DFT results

Within r2SCAN+rVV10, the reaction Ge-Ge + HCl → Ge-Cl + H-Ge of one molecule with one Ge-Ge bond in vitreous GeSe (single bond picked as typical, 2.5 Å, attacked Ge with 3 Se and 1 Ge, leaving Ge with 4 Ge, bond angles to it 82°, 107° and 112°) (remark: barely checked against measurements; a learned potential made the glass; other bonds change too; probably about 0.2 eV too low, to judge by coupled cluster on molecules) is found to have a reaction barrier measured from the free molecule and the empty glass of 1.63 eV and a barrier to reaction from the molecule's energetically most favourable state beside the bond of 1.09 eV.